Simulation summary

Crystal, Case, Theory, Remark, Energy of the transition state relative to the neutral dangling bond alone and H2S in the gas [eV]
SiO2 on Si0.75Ge0.25(110) strained to Si, "Si dangling bond (backed by three Si, a centre of the Pb family) near the interface, 0.9 Å into the Si0.75Ge0.25 from interface 1, total charge 0, reaction: Si• + H2S → Si-SH + H", HISS, "one path at one site in one model; the bonds that change differ from those named; the released atom ends up bonded, not free; not checked against measurements", 1.31